First-principles data

crystal  space group  case  method  remark  result
CuNi  P-6m2  biaxial ε∥ = -3%, (0001) plane  GGA-PBEsol  doubtful  lattice constant a 2.400 Å; lattice constant c 20.91 Å; density ρ 9.730 g/cc; average nearest-neighbor distance 2.400 Å; minimum first-shell coordination distance d_min of Cu 2.400 Å; first-shell Cu bond distance (max.) 2.552 Å
CaCo2O4Sr  I4/mmm  -  GGA-PBE  -  lattice constant a 5.424 Å; lattice constant c 6.840 Å; density ρ 5.108 g/cc; average nearest-neighbor distance 2.081 Å; minimum first-shell coordination distance d_min of Ca 2.569 Å; first-shell Ca bond distance (max.) 2.569 Å